Calculations on the reaction Ta((CH3)3CNH2)(NH)* → Ta(NH)* + (CH3)3CNH2* on N-terminated ε-TaN(10-11) with rev-vdW-DF2 (remark: the barrier may be far too high, as the path may not begin at the reactant's lowest pose) yield a Ta-N distance in the transition state (breaking bond) of 4.58 Å, a magnitude of the transition state's imaginary frequency (rigid slab) of 62 cm-1, a net Bader charge on the adsorbate in the transition state of 0.41 e and a zero-point correction to the forward barrier of -0.07 eV.